Simulation summary

With r2SCAN+SOC, we obtain for Na substituting for Zr (15-fold site) in Zr3AlC in Cmcm (1 in 18) a N(E) within ~0.4 eV of EF of 0.614 states/eV per atom.
With r²SCAN, we obtain for Na substituting for Zr (Na_Zr) in CdI2-type ZrTe₂ (1-in-9 replacement) a N(E) within ~0.4 eV of EF of 0.342 states/eV per atom.